DFT results

r2SCAN+rVV10 run on Li2MgGe2Te4 in R-3m finished: volume per atom = 25.2 Å3/atom
r2SCAN+rVV10 run on NaBiSe2 in Fd-3m finished: volume per atom = 26.3 Å3/atom
r2SCAN meta-GGA run on RbIn4As4 in P-3m1 finished: net magnetic moment μ = 0.00 μ_B/atom
r2SCAN meta-GGA run on Ag3Au3In in Cm finished: volume per atom = 18.1 Å3/atom
r2SCAN+rVV10 run on Ba3MgTe2S3 in P63/mcm finished: volume per atom = 29.8 Å3/atom
r2SCAN+D4 run on TiSe5 in Cmcm finished: E_f = -0.65 eV per atom
DFT (PBEsol) run on CoBeB3 in Pmn21 finished: E_f = -0.09 eV per atom
AMSET without the carriers' screening of phonons (r2SCAN's bands fitted to HSE06's, with spin-orbit coupling) run on BaSrMgP2 in Cmc21 finished: AMSET-calculated hole mobility μ_h at 600 K = 6 cm² V⁻¹ s⁻¹, peak thermoelectric power factor (PF) for holes calculated with AMSET at 600 K = 4.9 μW/(cm K²), AMSET-predicted Seebeck coefficient α at n_h = 10¹⁹ cm⁻³ and T = 600 K = 402 μV K⁻¹, peak p-type ZT at 600 K with an assumed lattice thermal conductivity = 0.23, AMSET-calculated p-type mobility at 600 K along the axis with the second-highest mobility = 3 cm² V⁻¹ s⁻¹, intrinsic hole–polar-phonon scattering rate at 600 K = 258.1 per ps
r2SCAN+rVV10 run on InSn3As in Cc finished: calculated bandgap = 0.00 eV
r2SCAN meta-GGA run on RbMn4O8 in P2/m finished: theoretical density = 5.08 g cm⁻³, energy above the convex hull of competing phases = 4 meV per atom, cohesive energy per atom = 4.88 eV per atom
r2SCAN meta-GGA run on (001) Ge3P5 surface in Cm finished: E_surf = 0.03 J/m^2
DFT-LDA run on LaCoSb2 in P4/nmm finished: volume per atom = 22.9 Å3/atom
HSE06 hybrid DFT run on Cs8Pb7CdO12 in R3 finished: calculated bandgap = 2.46 eV
AMSET without the carriers' screening of phonons (r2SCAN's bands fitted to HSE06's, without spin-orbit coupling) run on Bi6WO12 in R-3, temperature: 900, bands: hse06, carriers: electrons, doping: 19 finished: AMSET thermopower at n = 10¹⁹ cm⁻³ and T = 900 K = -570 μV K⁻¹, AMSET power factor at 900 K and optimal electron doping = 6.8 μW/(cm K²), AMSET power factor at 900 K and optimal electron doping along the most favourable axis = 7.9 μW/(cm K²), AMSET n-type PF_best/PF_worst at 900 K and the optimal doping for the best axis = 1.7, zT_max (n-type, 900 K, assumed κ_lat) = 0.51
r2SCAN meta-GGA run on YZr4N6 in Cmcm, (130) surface finished: E_vac − E_F = 2.14 eV
BSE on r2SCAN run on Al9O12(NO2)F2 in P-1, element: N finished: energy of the first N K-edge peak below the conduction band minimum (BSE) = 7.8 eV, N K-edge XLD = 22.47 Mb
HSE06+D3 run on BaCuAuO4 in C2/m finished: calculated minimum direct energy gap = 2.80 eV, calculated energy gap including spin-orbit interaction = 2.24 eV, theoretical density = 6.89 g cm⁻³, energy above the convex hull of competing phases = 83 meV per atom
r2SCAN+U run on NiO2 in Fd-3m finished: elastic shear modulus = 73 GPa, modulus of elasticity = 182 GPa
HSE06 hybrid DFT run on CaLuTaN3 in C2/m finished: E_f = -1.43 eV per atom
r2SCAN+D4 run on Bi2As2O5S in P-1 finished: volume per atom = 17.0 Å3/atom
an independent-particle absorption spectrum with spin-orbit coupling (r2SCAN, with HSE06's shift) run on Zn10Si9As12P4Te4 in I-4, gap: HSE06, wavelength: 800, thickness: 500 finished: calculated energy of the absorption threshold above the fundamental gap, including spin–orbit interaction = 0.29 eV, refractive index at 800 nm including spin-orbit coupling = 3.40, Δn (800 nm, with SOC) = 0.022
r2SCAN meta-GGA run on TaW5 in Cmmm finished: K_0 = 300 GPa
r2SCAN meta-GGA run on (100) Nb5TcNi2B6 surface in Cm, spin polarisation off finished: E_surf = 3.19 J/m^2
DFT (PBEsol) run on (30-31) SrPtAg4 surface in P-6m2 finished: E_surf = 1.04 J/m^2
r2SCANh run on Tm2W3O12 in Pba2 (remark: 4f levels left out) finished: calculated bandgap = 5.56 eV
r2SCAN meta-GGA run on Ti4NbN5 in R-3m finished: volume per atom = 9.7 Å3/atom
HSE06 hybrid DFT run on TeO2 in P3121 finished: calculated bandgap = 3.76 eV; vs measured: TeO2 (α, P41212): optical gap 3.75 eV
r2SCAN with independent particles and G0W0's gap, where absorption reaches 1 per μm run on cotunnite-type ZrO2 (remark: 0.93 eV above the gap) finished: threshold energy hν for an absorption coefficient of 1 per micron = 5.61 eV
r2SCAN+rVV10 run on CsScP2Se6 in P212121 finished: E_f = -0.86 eV per atom
PBE0 run on LaZrNbO6 in P312 (remark: without LO-TO splitting) finished: top zone-centre optical mode = 737 cm-1
the Boltzmann equation for a metal (on r2SCAN's electron-phonon coupling, with PBEsol's spin-orbit correction) run on ZrSi2-type HfSi2, spin-orbit: if heavy finished: r2SCAN electron-phonon resistivity at 300 K, SOC-corrected where applicable = 18.29 uOhm cm, phonon-limited resistivity along the most conductive direction at 300 K = 12.91 uOhm cm, resistivity anisotropy ρ_max/ρ_min = 3.17, conduction-electron mean free path at 300 K calculated with r2SCAN plus any correction for spin-orbit interaction = 13.2 nm, Drude momentum relaxation time of electrons at 300 K in r2SCAN, with any spin-orbit coupling correction included = 18.0 fs, r2SCAN resistivity of a square wire of width 8 nm at 300 K, including any spin-orbit correction = 30.5 uOhm cm
r2SCAN meta-GGA run on ordered CsSn0.5Ge0.5 in P-42c finished: net magnetic moment μ = 0.00 μ_B/atom